| Crystal | System | Functional | Result |
|---|---|---|---|
| clean Ge(001)-2×1, with its top layer of Si | reaction GeH4(g) → GeH3* + H* (dissociative adsorption) at the two atoms of one dimer (bare Si and bare Si), 2.56 nm² cell | r²SCAN+rVV10 | change in activation energy on including ZPE, with the adsorbed state as the initial state -0.03 eV; zero-point correction to E_TS, with the separated reactants as the zero of energy 0.00 eV; zero-point vibrational energy (ZPVE) correction to the adsorption energy of the reactant before it reacts 0.02 eV; ZPE correction to the reaction energy, separated reactants → product 0.06 eV |
| H-covered Si(001)-2×1 | reaction SiH3CH3(g) + H* → SiH2CH3* + H2(g) (exchange with a surface group; the two bonds swap partners) at a surface Si atom, 2.36 nm² cell | r²SCAN+rVV10 | change in zero-point energy from the adsorbed initial state to the transition state -0.08 eV; ΔZPE‡ relative to the separated reactants -0.05 eV; ΔZPE of adsorption prior to reaction 0.03 eV; ΔE_ZPE of reaction, separated products minus separated reactants -0.12 eV |
| α-cristobalite SiO2(101) with 4.9 single silanols per nm² | reaction O-SiMe2(NMe2)* + MeOH → O-SiMe2(OMe)* + HNMe2 (co-reactant's ligand exchange; following O-H* + SiMe2(NMe2)2 → O-SiMe2(NMe2)* + HNMe2; the grafted Si is bonded to one O of the surface), 1.63 nm² cell | r²SCAN+rVV10 | change in activation energy on including ZPE, with the adsorbed state as the initial state -0.09 eV; zero-point correction to E_TS, with the separated reactants as the zero of energy -0.07 eV; zero-point vibrational energy (ZPVE) correction to the adsorption energy of the reactant before it reacts 0.02 eV; ZPE contribution to the overall reaction energy, with reactants and products both at infinite separation 0.03 eV |